DFT results

## trigonal ordered MoSe0.5Te1.5 in P-3m1, no. 164
rev-vdW-DF2 results
lattice constant a: 3.476 Å
lattice constant c: 27.66 Å